Compound; Symmetry; System; Theory; Remark; ΔE_f [eV]
In₇As₂Sb₅; No. 12; neutral Sb antisite on the As site (Sb_As), 42-atom supercell, referenced to the pure elements; optPBE-vdW; doubtful: it includes the strain energy of another functional's geometry; 0.34
ScInAl₂N₄; No. 25; neutral vacancy on the Al sublattice (V_Al) (site 1 of 2), 32-atom supercell, referenced to the pure elements; PBEsol; -; 7.32
SrY2Sn9; P4/mmm; neutral Sn vacancy (site 4 of 4), 24-atom cell, from the pure elements; PBEsol; doubtful; 0.93
LuF₃; No. 221; neutral interstitial Li (Liᵢ), Lu-rich environment, 32 atoms per supercell; r²SCAN+D3(BJ); doubtful: it includes the strain energy of another functional's geometry; 0.76
Mg₅Au₄Ge; No. 123; neutral vacancy on the Mg sublattice (V_Mg) (site 3 of 3), 40-atom supercell, referenced to the pure elements; r²SCAN+SOC; doubtful: it includes the strain energy of another functional's geometry; 1.31
Ti3IrRhIn3; P-6; neutral Ti vacancy, 24-atom cell, from the pure elements; MACE-MPA-0 (machine-learned potential); -; 2.27
InGa₃P₂As₂; No. 115; neutral interstitial H (Hᵢ), 32-atom supercell, referenced to the pure elements; r2SCAN; -; 1.83
Ir₂RhAl₃; No. 123; neutral Al antisite on the Ir site (Al_Ir), 24-atom supercell, referenced to the pure elements; OFR2; -; 2.46
ordered Sn₀.₂₅Si₀.₂₅Ge₀.₅; No. 1; neutral Sn antisite on the Si site (Sn_Si) (site 4 of 4), 32-atom supercell, referenced to the pure elements; r2SCAN; -; 0.10
SrAl₃Si; No. 107; neutral vacancy on the Si sublattice (V_Si), 45-atom supercell, referenced to the pure elements; HSE06; doubtful: it includes the strain energy of another functional's geometry; 0.95
Sc3Ir2Sn; P4/mmm; neutral Sn-on-Ir antisite, 24-atom cell, from the pure elements; PBEsol; doubtful; 1.34
MgCdZn₄S₆; No. 146; neutral vacancy on the Cd sublattice (V_Cd), 48-atom supercell, referenced to the pure elements; PBEsol; doubtful; 4.02
Mg₄RhNi; No. 123; neutral vacancy on the Rh sublattice (V_Rh), 24-atom supercell, referenced to the pure elements; r2SCAN; -; 1.63
Ti₆PtSn; No. 200; neutral vacancy on the Pt sublattice (V_Pt), 32-atom supercell, referenced to the pure elements; PBEsol; -; 5.46
LaAs₅; No. 11; neutral vacancy on the As sublattice (V_As) (3-fold site), As-rich environment, 36 atoms per supercell; HSE06; doubtful: it includes the strain energy of another functional's geometry; 0.67
LaRuPd₂Al₄; No. 166; neutral Al antisite on the Ru site (Al_Ru), 32-atom supercell, referenced to the pure elements; MACE-MPA-0 (machine-learned potential); -; 1.37
HfSeTe; -; neutral Hf vacancy (next to 4 Se and 2 Te) in a sheet, 27-atom cell, from the pure elements; HSE06; doubtful: it includes the strain energy of another functional's geometry; 5.48
MgHgZn₃Te₅; No. 8; neutral Mg antisite on the Zn site (Mg_Zn) (site 3 of 3), 30-atom supercell, referenced to the pure elements; vdW-DF-cx; doubtful: it includes the strain energy of another functional's geometry; -1.07
TiMo₃Se₅Te₃; No. 1; neutral vacancy on the Mo sublattice (V_Mo) (site 1 of 3), 24-atom supercell, referenced to the pure elements; r2SCAN; doubtful: it includes the strain energy of another functional's geometry; 4.32
Cs₃H₂Br; No. 164; neutral vacancy on the H sublattice (V_H), 24-atom supercell, referenced to the pure elements; optB88-vdW; doubtful: it includes the strain energy of another functional's geometry; 1.61
Y3PdIn2Al3; P31m; neutral B interstitial, 27-atom cell, from the pure elements; PET-OMat-S (machine-learned potential); -; 1.37
NiAu₄Zn₃; No. 123; neutral vacancy on the Au sublattice (V_Au) (next to 6 Au and 8 Zn), 32-atom supercell, referenced to the pure elements; OFR2; doubtful: it includes the strain energy of another functional's geometry; 0.63
Ta₂MoCo₉; No. 164; neutral vacancy on the Ta sublattice (V_Ta), 36-atom supercell, referenced to the pure elements; r2SCAN; -; 4.29
Sr₂Zn₃Ga₄Si; No. 115; neutral native Si interstitial (Siᵢ), 30-atom supercell, referenced to the pure elements; PET-MAD-S 1.6 (machine-learned potential); -; 2.35
Ta₃TiV₂C₆; No. 156; neutral vacancy on the Ti sublattice (v_Ti), 48-atom supercell, referenced to the pure elements; MACE-MPA-0 (machine-learned potential); -; 5.89
ordered Ta₀.₅Nb₀.₅C; No. 2; neutral vacancy on the Nb sublattice (V_Nb) (site 1 of 2), 32-atom supercell, referenced to the pure elements; r2SCAN; -; 4.28
TiPt₂S₂Se₄; No. 164; neutral vacancy on the Se sublattice (V_Se) (site 2 of 2), 36-atom supercell, referenced to the pure elements; PET-OMat-S (machine-learned potential); doubtful: it includes the strain energy of another functional's geometry; 1.54
Y₃ScO₆; No. 36; neutral Y antisite on the Sc site (Y_Sc), 40-atom supercell, referenced to the pure elements; TM; doubtful: it includes the strain energy of another functional's geometry; 0.31
HfZr₂Ni₄Bi₄; No. 42; neutral vacancy on the Bi sublattice (V_Bi) (4-fold site), 33-atom supercell, referenced to the pure elements; HSE06; doubtful: it includes the strain energy of another functional's geometry; 4.62
MoPd12; Im-3; neutral Mo interstitial, 26-atom cell, Pd-rich; PBEsol; -; 2.33
VIrO₅; No. 15; neutral vacancy on the O sublattice (v_O) (site 2 of 3), 28-atom supercell, referenced to the pure elements; r2SCAN; -; 3.44
WAs2; C2/m; neutral W interstitial, 36-atom cell, W-rich; PBEsol; -; 4.18